DFT results

DFT-HSE06 run on Cd4PbTe5 (space group R3m) finished: atomic volume = 38 Å³/atom
r2SCAN+D3(BJ) run on Li6YLuAs4 (space group C2/m) finished: atomic volume = 17 Å³/atom